DFT results

Crystal; Symmetry; Theory; Result
hexagonal Hf2MoN6Zr3; P-62m; SevenNet-l3i5 (machine-learned potential); "elastic stiffness c44 116.1 GPa; Poisson's ratio νH in the Hill approximation 0.302; longitudinal wave speed cL in a polycrystal 6.671 km s⁻¹; vt (polycrystal) 3.553 km s⁻¹; Debye temperature from elastic constants 519.0 K"
tetragonal O4SbY; I41/amd; DFT-PBEsol; V/N 15 Å³ per atom